DFT results

| compound | space group | method | remark | result |
|---|---|---|---|---|
| 2H-WTe2 | - | r2SCAN+rVV10 with HSE06 band edges | - | p-type doping limit above the VBM -1.32 eV; n-type Fermi-level limit below the conduction band edge -0.59 eV |
| Sn2O(CN2) | Pccn | r2SCAN with HSE06 band edges | - | p-type doping limit above the VBM 0.12 eV |
| orthorhombic CuInZrSe3 | No. 63 | r2SCAN with HSE06 band edges | only lower bounds | p-type doping limit above the VBM -0.13 eV; n-type Fermi-level limit below the conduction band edge 0.30 eV |
| InAsS3 | Pnma | r2SCAN+rVV10 with HSE06 band edges | - | p-type doping limit above the VBM 0.63 eV; n-type Fermi-level limit below the conduction band edge -0.06 eV |
| Ag3P11 | Cm | r2SCAN with HSE06 band edges | - | p-type doping limit above the VBM -0.34 eV |
| rhombohedral BiSc(BO3)2 | No. 148 | r2SCAN with HSE06 band edges | - | p-type doping limit above the VBM 0.78 eV |
| monoclinic Li2In2SiSe6 | No. 9 | r2SCAN+rVV10 with HSE06 band edges | - | p-type doping limit above the VBM 0.52 eV; n-type Fermi-level limit below the conduction band edge 0.23 eV |
| monoclinic Sr2Hf3O8 | No. 12 | r2SCAN with HSE06 band edges | only lower bounds | p-type doping limit above the VBM 1.46 eV; n-type Fermi-level limit below the conduction band edge -0.01 eV |
| orthorhombic Zn2TaN3 | No. 36 | r2SCAN with HSE06 band edges | - | p-type doping limit above the VBM 1.23 eV; n-type Fermi-level limit below the conduction band edge 0.26 eV |
| cubic Sc2O3 | Ia-3 | r2SCAN with HSE06 band edges | only lower bounds | p-type doping limit above the VBM 0.75 eV; n-type Fermi-level limit below the conduction band edge -0.29 eV |
| wurtzite BP | P63mc | r2SCAN with HSE06 band edges | - | p-type doping limit above the VBM -1.25 eV; n-type Fermi-level limit below the conduction band edge -0.94 eV |
| orthorhombic Li2PdO2 | No. 71 | r2SCAN with HSE06 band edges | only lower bounds | p-type doping limit above the VBM -0.38 eV; n-type Fermi-level limit below the conduction band edge 1.24 eV |
| tetragonal MgBeS2 | No. 122 | r2SCAN with HSE06 band edges | - | p-type doping limit above the VBM 0.19 eV; n-type Fermi-level limit below the conduction band edge 0.14 eV |
| rhombohedral Mg3WO6 | No. 148 | r2SCAN with HSE06 band edges | only lower bounds | p-type doping limit above the VBM 1.69 eV; n-type Fermi-level limit below the conduction band edge 0.29 eV |
| monoclinic NbS4 | No. 15 | r2SCAN+rVV10 with HSE06 band edges | - | p-type doping limit above the VBM -1.29 eV |
| monoclinic GeSi2O6 | No. 15 | r2SCAN with HSE06 band edges | only lower bounds | p-type doping limit above the VBM 0.75 eV; n-type Fermi-level limit below the conduction band edge 0.37 eV |
| scheelite CaWO4 | - | r2SCAN with HSE06 band edges | - | p-type doping limit above the VBM 1.36 eV |
| rutile GeO2 | - | r2SCAN with HSE06 band edges | - | p-type doping limit above the VBM 0.51 eV |
| cubic Hg3Se2Cl2 | No. 199 | r2SCAN+rVV10 with HSE06 band edges | - | p-type doping limit above the VBM 0.81 eV; n-type Fermi-level limit below the conduction band edge 0.11 eV |
| rhombohedral YOF | R-3m | r2SCAN with HSE06 band edges | - | p-type doping limit above the VBM 1.86 eV |
| tetragonal Sr2GaTaO6 | No. 87 | r2SCAN with HSE06 band edges | - | p-type doping limit above the VBM 1.59 eV; n-type Fermi-level limit below the conduction band edge 1.44 eV |
| orthorhombic MgCd2S3 | No. 44 | r2SCAN with HSE06 band edges | - | p-type doping limit above the VBM 0.20 eV; n-type Fermi-level limit below the conduction band edge -0.61 eV |
| pyrochlore In2Ge2O7 | - | r2SCAN with HSE06 band edges | - | p-type doping limit above the VBM 1.49 eV; n-type Fermi-level limit below the conduction band edge -0.84 eV |
| monoclinic Ti2RhIrAs2 | No. 6 | r2SCAN with HSE06 band edges | - | p-type doping limit above the VBM -0.19 eV; n-type Fermi-level limit below the conduction band edge 0.27 eV |